Compound, Symmetry, Case, Theory, Remark, Electron affinity [eV], experiment
LiH2N, -, "Ni dopant on a Li site in a sheet, 8.33% Ni", hybrid DFT (HSE06), doubtful, 1.3, -
ZnCdO2 (100), "Pna2_1, #33", 11.8 Å film, HISS, -, 4.3, -
MgZn2S2Te, Imm2, "(100) surface, 10.0 Å film", rev-vdW-DF2, -, 3.8, -
MgCd2ZnSe4, P3m1, "(11-20) surface, 6.3 Å film", DFT (PBEsol), -, 3.9, -
Ba4P2O, Cmce, "(110) surface, 13.0 Å film", DFT (PBEsol), -, 1.5, -
GeTe, P4/m, "(110) surface, 13.8 Å film", hybrid DFT (HSE06), -, 4.3, "GeTe (R3m): electron affinity = 4.2 eV (2e+20 carriers per cm³, from Al-Al2O3-GeTe junction, tunnelling)"
Tl2PdBr2Cl4 (101), "I4/mmm, #139", 11.3 Å film, hybrid DFT (HSE06), -, 5.5, -
NaH2I, "P2_1/m, #11", "2D form, 3 layers", DFT (LDA), -, 2.0, -